DFT-HSE06 gives W<sub>6</sub>OBr<sub>3</sub>Cl<sub>7</sub> (R32) a calculated smallest direct band-gap energy E<sub>g</sub>,dir of 3.63 eV.

r²SCAN+rVV10 for the defects, against the other code's G0W0 band edges gives RaBaO<sub>4</sub> (P2<sub>1</sub>/m) a p-type Fermi-level pinning energy relative to the G₀W₀ valence band maximum of 1.05 eV.